With PET-OMat-S (machine-learned potential), we obtain for the (001) face of ordered Zr0.5Ti0.5O2 (P2/c, monoclinic) (5.1 Å slab) a surface energy per unit area of 0.96 J/m2. With DFT (r2SCAN), we obtain for the (100) surface of In5P3Sb2 (Imm2) (6.5 Å film) a surface energy per unit area of 0.59 J/m2. Calculations on the (10-11) face of SnSb2S2Te2 (R-3m, rhombohedral) (10.6 Å slab) with DFT (PBEsol) yield a surface energy per unit area of 0.27 J/m2. Calculations on the (11-20) face of ordered CdS0.5Se0.5 (P3m1, trigonal) (8.6 Å slab) with revPBE+D3(BJ) (remark: doubtful: it includes the strain energy of another functional's geometry) yield a surface energy per unit area of 0.49 J/m2.